* Mg/Si co-substituted GaN in the layered hexagonal phase, kept flat, with cation-site fractions of 25% and 25%, respectively, cell and ions relaxed to zero stress, single Ga24Mg12Si12N48 SQS cell: DFT (PBEsol) (remark: not checked against measurements) ΔE vs. wurtzite (B4) 371.1 meV per formula unit
* fluorinated bixbyite In2O3(111) with 3.4 F/nm², reaction In* + 3 F* + H(Me2amd)(g) → In vacancy + InF2(Me2amd)(g) + HF(g) (Me2amd = N,N'-dimethylacetamidinate) at a top In atom (originally bonded to 3 O and 3 F), 1.78 nm² surface cell: ωB97M-V//r²SCAN+rVV10 (remark: r2SCAN+rVV10 missed its lab check on which materials etch) overall ΔE per removed atom 5.91 eV
* cobalt disilicide (CoSi2) (Fm-3m), Al_Co: RPBE + defect scattering theory (remark: not checked against measurements) specific residual resistivity (dilute limit) 4.97 μΩ cm per at.%
* hydroxylated wurtzite ZnO(0001), OH_br density = 5.6 nm⁻² (br = bridging), reaction O-H* + InMe3 → O-InMe2* + CH4 (first ligand exchange), 1.08 nm² surface cell: HSE06-D3(BJ)//r²SCAN+rVV10 (remark: r2SCAN+rVV10 missed its lab check on barriers; the polar slab has an unscreened field) activation barrier relative to the adsorbed state 0.85 eV, transition-state energy relative to the separated reactants -0.60 eV, activation energy of the reverse reaction starting from the adsorbed products 1.64 eV
* Si0.5Ge0.5(100)-(2×1), with one H on each dimer atom, reaction Ru(tmm)(CO)3 → Ru(tmm)(CO)2* + CO (Ru(tmm)(CO)3 = tricarbonyl(trimethylenemethane)ruthenium), 1.22 nm² cell, gas at 10 Pa: transition-state theory on HSE06-D3(BJ)//r²SCAN+rVV10 (remark: r2SCAN+rVV10 missed its lab check on sticking probabilities; one random arrangement of the alloy; with estimated vibrations) log10(k/s⁻¹) from the adsorbed state at 250 °C -5.7
* the gas-phase reaction TiCl3(NEt2) → TiCl3(NHEt) + C2H4: PBE0-D3(BJ) (remark: not checked against measurements) enthalpy change of the reaction at 298 K 100.9 kJ mol⁻¹, reaction entropy at a temperature of 298 K and a pressure of 1 bar 169 J/(mol K)
* Co(0001) with 1/4 ML of substitutional Ni in the topmost layer: r²SCAN+rVV10 (remark: the added element's arrangement is assumed) work function 5.04 eV
* Ti(NH)Br3* → Ti(HBr)NBr2* on N/Ti-terminated TiN(100): rev-vdW-DF2 (remark: this method missed its lab check) reaction barrier measured from the adsorbed reactant 2.57 eV
* Ca/Hf co-substituted wurtzite AlN with cation-site fractions of 8.33% Ca and 8.33% Hf, (0001) film, in-plane biaxial strain +3%, a single quasi-random Al40Ca4Hf4N48 configuration: HSE06 on r²SCAN+rVV10 geometries (remark: this method missed its lab check) calculated band-gap energy (counting any defect levels) 3.73 eV
* interstitial C at the (101)[010] symmetric tilt grain boundary in θ-CuAl2, one solute atom per 0.92 nm²: r2SCAN meta-GGA (remark: not checked against measurements; a lower structure of the clean boundary exists) solute-induced change in the work of separation per solute atom in the Rice-Wang model, lowest-energy site on either fracture surface (negative = embrittling) 0.53 eV, change in work of separation per unit area (solute at its most stable site on either fracture surface) 0.09 J/m², fracture-surface segregation energy, lowest over the sites of both surfaces, relative to interstitial solute in bulk CuAl2 (negative = attractive) -0.11 eV
* dissociation of adsorbed CH2CHCCH2O into adsorbed CHCHCCH2O and H on Ru(10-15): r²SCAN+rVV10//rev-vdW-DF2 (remark: not checked against measurements) energy change of the surface reaction, each species adsorbed on its own -0.44 eV
* electron-induced dipolar dissociation (DD) of an isolated Ta(SH) molecule into Ta⁺ and [SH]⁻: B2GP-PLYP-D3(BJ)//ωB97X-D3(BJ) (remark: not checked against measurements; a ground state's spin is unsure; spin-contaminated; an atom's spin-orbit lowering may be too small) thermochemical threshold at 0 K 8.72 eV
* [VF3(H2O)3] in aqueous solution, octahedral coordination, spin triplet: ωB97M-V/SMD//B3LYP-D4 with no outer waters E(HOMO) -9.085 eV, lowest unoccupied molecular orbital (LUMO) energy (state may be diffuse) 0.576 eV, continuum-model energy of solvation -163.8 kJ mol⁻¹, total dipole moment 10.95 D
* gas-phase release of a singly charged bromine cation from CrOBr⁺ to form CrO: ωB97M-V//ωB97X-D3(BJ) (remark: not checked against measurements; a ground state's spin is unsure) E_diss at 0 K 6.17 eV
* (0001)-oriented β-Si3N4 capped with F and NH at respective areal densities of 6.0 and 6.0 per nm², etch step (*N)2(*NH)SiF + CHF3(g) → (*N)2SiF2···*NH(CHF2) (CHF3 adding across the Si-N back bond (to *NH)), 1.50 nm² surface cell: transition-state theory on rev-vdW-DF2//r²SCAN+rVV10 (remark: r2SCAN+rVV10 missed its lab check on barriers) log₁₀ of the barrier-crossing rate (s⁻¹ per free site) from the gas phase at 25 °C and 1 Torr -56.9, log₁₀ of the barrier-crossing rate (s⁻¹ per free site) from the gas phase at 250 °C and 1 Torr -32.4, log₁₀ of the barrier-crossing rate (s⁻¹ per free site) from the gas phase at 600 °C and 1 Torr -19.2, log₁₀[k(25 °C)/s⁻¹] for reaction from the adsorbed complex -49.1, log₁₀[k(250 °C)/s⁻¹] for reaction from the adsorbed complex -23.5
* diffusion of the O self-interstitial along the (101) twin boundary in monoclinic ZrO2, charge -2: r2SCAN meta-GGA (remark: not checked against measurements; no finite-size charge correction) migration barrier E_m, [010] direction 0.71 eV, migration barrier E_m, [-101] direction 0.56 eV, lowest activation energy for migration along the boundary minus that in the bulk 0.36 eV
* reaction Si2H6* + I* → SiH3SiH2* + HI* on Si-terminated TaSi2(10-12) precovered with 6.5 I per nm², surface cell area 1.53 nm²: optB88-vdW//rev-vdW-DF2 (remark: not checked against measurements; the surface itself rearranges; an adsorbed state may be short-lived; the search may have missed a lower arrangement of the layer) energy change of the surface reaction, each species adsorbed on its own 0.86 eV
* A-lanthana, V_La, spin-polarized, total moment 1 μB at charge state 0 and 0 μB at charge state -1, not the lowest-energy structure but a metastable one at charge state -1: HSE06 hybrid DFT (remark: the same atoms are lower as another defect; the host also self-traps holes; from an extrapolated curve; such barriers missed their lab check, and real ones can be far lower) ΔE_b for hole capture, q = -1 (classical, from potential energy curves along the configuration coordinate) 0.01 eV, Marcus barrier for hole capture in charge state -1 0.02 eV
* Mo(110)/TiN(001)/Mo(110) stack (bcc Mo, 4 atomic planes of rocksalt TiN), layers given from bottom to top, coincidence supercell of 7:5:7 surface cells, strain ≤ 2.6%, close-packed directions rotated by 9° then 9° from one crystal to the next: RPBE (remark: the same calculation in r2SCAN missed its lab check; an idealized interface) interface work of adhesion, TiN/top Mo 2.12 J/m²
* interstitial H in amorphous In-Ga-Zn oxide (In:Ga:Zn = 5:1:3), 168-atom sample no. 4: HISS (remark: a learned potential made the glass; not checked against measurements) charge transition level ε(+1/-1) below the CBM using the lowest-energy site of each charge state (-1 state restricted to the hydride) -0.83 eV, thermodynamic (+1/-1) level measured downwards from the conduction band minimum, with the site optimized separately for each charge state -0.60 eV
* amorphous InGaZnO4 (cooled at 3 K/ps), O atom (bonded to 1 In, 2 Ga and 1 Zn; 3.33 Å from the defect) at interstitial H (charge -1; as a hydroxyl; nearest metals Ga at 2.4 Å, In at 2.5 Å, In at 2.8 Å, In at 3.2 Å and Zn at 3.3 Å): HSE06 on r²SCAN geometries (remark: such values missed their lab check; a learned potential made the glass; it may ionize in a larger cell; metals trap two of the electrons, and in HSE06 such forms are almost never as stable as charge +1; includes a lasting rearrangement of the glass) ¹⁷O quadrupolar coupling constant C_Q -1.50 MHz
* the reaction NH2N* → NH2* + N* on Hf/N-terminated HfN(100): RPBE//rev-vdW-DF2 (remark: not checked against measurements; the program warned about an electronic state) energy change of the surface reaction, each species adsorbed on its own -1.06 eV
* In-Ga-Zn oxide (amorphous, 1:2:1 metal atomic ratio), Zn atom (neighbours O at 1.99, 2.02, 2.07, 2.10 and 2.21 Å; nearest metal Ga at 2.88 Å; 4.77 Å from the defect) at an O vacancy (charge +1; the missing O was bonded to 1 In, 1 Ga and 1 Zn; nearest metals Ga at 1.9 Å, Zn at 2.0 Å, In at 2.9 Å, Ga at 3.1 Å and Ga at 3.2 Å): LAK on r²SCAN geometries (remark: a learned potential made the glass; this form is never the stable one in HSE06) s-projected atomic spin population (PAW sphere) 0.002 electrons, spin-up minus spin-down p occupancy of the atom's PAW sphere 0.002 electrons, d contribution to the atomic spin moment inside the PAW sphere 0.002 electrons
* the reaction Ta(CH3OH)(NH)* → Ta(NH)* + CH3OH* on N-terminated ε-TaN(10-11): rev-vdW-DF2 (remark: this method missed its lab check) reaction barrier measured from the adsorbed reactant 1.10 eV